First-principles data

| crystal | case | functional | remark | ligand-uptake reaction energy [eV] |
|---|---|---|---|---|
| pristine monoclinic ZrO₂(1̄11) | reaction Zr(acnac)2* + Hacnac(g) → Zr(acnac)3* + H* (on O) (acnac = 4-iminopent-2-en-2-olate) at a top Zr atom (originally bonded to 6 O), A = 1.33 nm² per surface cell | rev-vdW-DF2//r2SCAN+rVV10 | not checked against measurements; a state may be metastable; crowded by its periodic images; the last uptake includes an O atom's return to its site | -0.60 |